Simulation summary

Compound  Symmetry  Theory  Result
Ba2Ag2Zn  C2/m, monoclinic  r²SCAN  PDOS(E_F) of barium 5d orbitals per eV per atom of Ba 0.91; PDOS(E_F) of silver 4d orbitals per eV per atom of Ag 0.029; PDOS(E_F) of zinc 3d orbitals per eV per atom of Zn 0.004
La4Rh7P6  Im-3m, cubic  r²SCAN  PDOS(E_F) of lanthanum 5d orbitals per eV per atom of La 0.34; PDOS(E_F) of lanthanum 4f orbitals per eV per atom of La 0.031; PDOS(E_F) of rhodium 4d orbitals per eV per atom of Rh 0.65; PDOS(E_F) of phosphorus 3p orbitals per eV per atom of P 0.31